Calculated properties

According to r²SCAN+SOC, WIr(110) surface in P4/mmm, No. 123 (9.7 Å thick film) has an electronic density of states near the Fermi level (within about 0.2 eV) of 0.730 states/eV per atom.

According to MS-B86bl, FeCo3Ge in Cmcm, No. 63 has an electronic density of states near the Fermi level (within about 0.2 eV) of 0.461 states/eV per atom, a spin polarization ratio near the Fermi energy of -18.39 % and a highest spin moment of any atom of 2.880 Bohr magnetons.

According to hybrid DFT (HSE06), CoZnSn in Ama2 has an electronic density of states near the Fermi level (within about 0.2 eV) of 0.357 states/eV per atom.

According to DFT (r2SCAN), the (100) surface of Nb2TiMoC4 in I-4m2 (11.0 Å film) has an electronic density of states near the Fermi level (within about 0.2 eV) of 0.407 states/eV per atom.